formula, space group, system, method, remark, result
pristine Cu(100), -, "ordered monolayer of the alkyne C12H5F17 (R-C≡CH → RCC* + ½ H2, R = 1H,1H,2H,2H-perfluorodecyl)", r2SCAN+rVV10 on rev-vdW-DF2 geometries, "not checked against measurements; a small difference, which magnifies errors", "reaction energy per added molecule (on going from 2.25 to 2.63 per nm², negative if favourable) -2.8 eV; reaction energy per added molecule (on going from 2.63 to 3.16 per nm², negative if favourable) -2.3 eV"
"Si(100)-(2×1), with one H on each dimer atom", -, "etch step (*Si)2(*SiH)SiF + HF(g) + H2O(g) → (*Si)(*SiH)SiF2 + *SiH + H2O(g) (HF breaking the Si-Si back bond, with H2O as the proton's relay; doped with P; P in place of a subsurface Si, two bonds from the site), 1.18 nm² cell", r2SCAN+rVV10, "this method missed its lab check on barriers; a state is metallic, and so sensitive to the k-mesh; for very heavy doping, and the dopant's effect is uncertain by about 0.1 eV", activation barrier (from the adsorbed state) 1.18 eV; transition-state energy (relative to the separated reactants) 0.24 eV
reaction Rh(CH2CHCH2)(CO)2* → Rh(CH2CHCH)(CO)2* + H* on Si-terminated MnP-type RhSi(011) (axes b < a < c) precovered with 12.6 H per nm², -, 1.58 nm² cell, optB88-vdW//rev-vdW-DF2, "the same calculation in rev-vdW-DF2 missed its lab check on clean surfaces' barriers; the layer rearranges into a higher form than its reference, and a lower one may exist", "activation barrier from the adsorbed reactant 2.01 eV; energy of the transition state relative to the gas-phase reactant 0.52 eV; energy of the transition state less that on the clean surface, both relative to the gas 1.85 eV"
orthorhombic YF3, Pnma, "H on F's site, on the 8d site with 3 Y + 8 F neighbours at a mean 2.55 Å", DD-RSH-CAM, a further charge may be stable; the carriers may be the host's own; a charge may not be stable, lowest stable charge -4 e